At the BEEF-vdW level, Sn<sub>3</sub>PdP<sub>4</sub> (#7) (remark: doubtful: it includes the strain energy of another functional's geometry) shows an energy relative to the ordered I-42m structure of 36.02 meV per atom.